clean Ru(0001) surface after addition of 4.0 O/nm², recoil ejection of Ru from the surface, Ru given 9.804 eV along the outward surface normal, 9 Ru-Ru and 1 Ru-O bonds to the rest of the surface, Δz = 1.13 Å below the highest atom, 0.76 nm² cell, 0 K, single run
functional: r2SCAN molecular dynamics
m(Ru) within the atomic spheres at t = 127.15 fs: 3.14 Bohr magnetons
m(Ru) within the atomic spheres at t = 163.15 fs: 3.30 Bohr magnetons